[r2SCAN] Mo substituting for Si at the (112)[1-10] symmetric tilt grain boundary in C11b MoSi2, substituting for Si on the boundary plane, one antisite atom per 0.82 nm² (remark: not checked against measurements; the antisite atom relaxes over 1 Å off that site): E_seg vs. substitutional solute in bulk MoSi2 (E_seg < 0: segregation favored) = -2.63 eV